Relaxed structures from a DFT study of the gas-phase addition WO2Cl2 + H2S → WO(OH)(SH)Cl2

They can include metastable forms and fragments. Learned potentials proposed many of the starting structures.

A free molecule (2 Cl, 2 H, 2 O, 1 S and 1 W atoms, singlet), relaxed in ωB97X-D3(BJ):
8
pbc="F F F"
W -0.469 -0.303 0.082
Cl -0.011 -1.479 -1.837
Cl -0.227 -2.23 1.284
O -0.164 0.766 1.582
H 0.689 1.024 1.953
O -2.074 0.064 -0.201
S 1.003 1.332 -0.824
H 1.252 0.825 -2.038
